CdAs2S4 in R-3m
functional: HLE16
electron effective mass: 0.28 mₑ

Tl2Al2Se3Te in Pm
functional: r²SCAN+D3(BJ)
electron effective mass: 0.20 mₑ

Ga5Al3As8 in R3m, uniaxially strained by +1% along [11-20], zero transverse strain
functional: r²SCAN
electron effective mass: 0.08 mₑ

LaGeTe3 in P-31m
functional: MGGAC
electron effective mass: 0.50 mₑ

NaSrPbNbO6 in F-43m
functional: PBEsol
electron effective mass: 0.30 mₑ

ZnWO4 in P2/c
functional: PBEsol
electron effective mass: 1.37 mₑ

Al3N2As in Cmc21, (001) biaxial strain, ε = +1.5%
functional: TM
electron effective mass: 0.33 mₑ

C28H22O2S4 in P21/c, P = 0.5 GPa
functional: r²SCAN+rVV10
electron effective mass: 2.48 mₑ